First-principles data

We ran r²SCAN on HfTiGe2O8 in Immm and found that its static ε_r is 33. When Cu3TaSeS3 in R3m is calculated with PBE, the static ε_r is 6. We ran LDA on GeSi2N4 in R3m and found that its static ε_r is 13. When Ti2SiGeO8 in Immm is calculated with r²SCAN (remark: doubtful: two programs disagree under PBEsol), the static ε_r is 53. When InVO4 in Cmcm is calculated with PBEsol, the static ε_r is 9. When MgZn3O4 in P-43m is calculated with PBE (remark: doubtful), the static ε_r is 9. Measurements on LiNbO3 (R3c) find a static permittivity of 28 (single crystal, along polar axis). When rhombohedral LiNbO3 in R3c is calculated with r²SCAN, the static ε_r is 34. We ran r²SCAN on MgPb2Br6 in P-31m and found that its static ε_r is 17. When Mg3H2Cl4 in I4/mmm is calculated with PBEsol, the static ε_r is 9. We ran r²SCAN+D3(BJ) on InGa2N3 in Cmc21 and found that its static ε_r is 11. Experiment gives AlAs (F-43m) a static permittivity of 10.1 (zincblende, 300 K). We ran PBE on zinc-blende AlAs in F-43m and found that its static ε_r is 12. Experiment gives LiBr (Fm-3m) a static permittivity of 13.2 (table mostly at 300 K). We ran RPBE+D3 on rock-salt LiBr in Fm-3m and found that its static ε_r is 20.